First-principles data

[RPBE] Sn substituting for Si at the Σ11 (113)[1-10] symmetric tilt grain boundary in fluorite CoSi2, one solute atom per 0.94 nm² (remark: not checked against measurements): solute binding energy at the most stable site relative to a substitutional site in bulk CoSi2, negative if bound = -0.86 eV
[rev-vdW-DF2] BH2OH* dissociation into BH2* and OH* on Mo(321) (remark: this method missed its lab check): activation barrier relative to the adsorbed reactant = 0.30 eV, transition-state energy referenced to the vapour-phase reactant = -1.79 eV
[ωB97M-V//ωB97X-D3(BJ)] gaseous SiCl2(OSiMe3), name: dichloro(trimethylsiloxo)silicon: Si 3p character of the excess-electron orbital in the relaxed anion = 33 %, Si 3s character of the excess-electron orbital in the relaxed anion = 33 %, Cl 3p character of the excess-electron orbital in the relaxed anion = 27 %, root-mean-square (RMS) radius of the orbital occupied by the extra electron in the geometry-optimized anion = 1.9 Å
[r²SCAN+rVV10] bare monoclinic HfO2(-111), etch step *Hf + *OH + HCl(g) → *Hf-Cl + H2O(g) (HCl turning OH into H2O; once the site has reacted with 1 HCl), 1.31 nm² cell (remark: not checked against measurements; a barrierless path may exist): Ea from the adsorbed state = 0.13 eV, transition-state energy relative to the separated reactants = -0.43 eV, reverse reaction barrier with the products still adsorbed = 0.47 eV
[ωB97X-D3(BJ)] gaseous MoCl5(SH)⁺, doublet, rearranged, cation of: pentachloro(sulfanyl)molybdenum: zero-point vibrational energy = 0.494 eV, lowest harmonic vibrational wavenumber = 36 cm-1, ω_max (harmonic) = 2712 cm-1
[r²SCAN+rVV10] freestanding HfO2 membrane with (-111) faces and 6 cation layers, derived from the monoclinic P21/c polymorph, bare, doped with 1 Ce for Hf per 44 Å² cell, dopants in the outermost cation layer (remark: not checked against measurements; the k-mesh can miss a band edge): dopant-side surface ionization potential = 6.34 eV, energy from the valence band maximum to the vacuum level at the far face = 6.85 eV, electron affinity of the surface near the dopants = 4.19 eV, E_vac − E_CBM at the far surface = 4.69 eV, calculated Eg (counting any surface states) = 2.1 eV
[HSE06 on r²SCAN geometries] amorphous In-Ga-Zn oxide (In:Ga:Zn = 1:2:1), O atom (neighbours Ga at 1.82 Å (which has 3 O), Zn at 1.88 Å (4 O), Zn at 2.06 Å (4 O); 3.15 Å from the defect) at an O vacancy (charge +1; the missing O was bonded to 1 In, 2 Ga and 1 Zn; nearest metals Ga at 1.9 Å, Zn at 2.0 Å, In at 2.3 Å, Ga at 2.5 Å and Ga at 3.1 Å) (remark: not checked against measurements; a learned potential made the glass; this form is never the stable one in HSE06): ¹⁷O isotropic hyperfine coupling constant = -25.4 MHz, smallest-magnitude principal value of the ¹⁷O hyperfine tensor = -12.9 MHz, ¹⁷O hyperfine coupling Ayy (intermediate-magnitude principal value) = -12.9 MHz, ¹⁷O hyperfine coupling Azz (largest-magnitude principal value) = -50.4 MHz
[scalar-relativistic ωB97M-V] isolated system of one neutral antimony atom and one neutral platinum atom, most stable electronic state found, E = 0 for the dissociated atoms (remark: not checked against measurements; lacks spin-orbit coupling, which matters here): E_int at R = 1.2 Å = 133.4 eV, E_int at R = 1.3 Å = 85.44 eV, E_int at R = 1.4 Å = 54.19 eV, E_int at R = 1.5 Å = 33.26 eV, E_int at R = 1.6 Å = 19.66 eV, E_int at R = 1.8 Å = 5.170 eV
[rev-vdW-DF2] bare (101) surface of anatase TiO2, ordered monolayer of the alcohol C18H38O (R-OH → RO* + H*, R = octadecyl, H* on a surface anion) (remark: not checked against measurements; a small difference, which magnifies errors; at one density or more, protons moved, so the layer isn't quite the equation's product): reaction energy per additional molecule as coverage goes from 2.58 to 3.45 nm⁻² (negative if favourable) = -2.4 eV, reaction energy per additional molecule as coverage goes from 3.45 to 5.17 nm⁻² (negative if favourable) = -2.5 eV
[scalar-relativistic CCSD(T)] isolated system of one neutral silicon atom and one neutral rubidium atom, lowest state found, impact parameter b = 0, vs. Ecm (remark: not checked against measurements): r_min(E = 1000 eV) = 0.512 Å, r_min(E = 3000 eV) = 0.3349 Å
[r²SCAN-D4//ωB97X-D3(BJ)] unimolecular decomposition of LaI2(g) to LaI(g) and I(g) (remark: not checked against measurements; includes a large, rough spin-orbit shift; a ground state's spin is unsure): energy required to break the bond at T = 0 K = 3.78 eV
[LAK] Y-Mg-Ag compound YMgAg (space group P-62m), r²SCAN geometry: ballistic conductance per unit area across the (0001) plane = 0.649 ×10¹⁵ S/m², ballistic conductance per unit area across the (10-10) plane = 0.384 ×10¹⁵ S/m², ballistic conductance per unit area across the (11-20) plane = 0.384 ×10¹⁵ S/m², ballistic conductance per unit area across the (10-11) plane = 0.639 ×10¹⁵ S/m²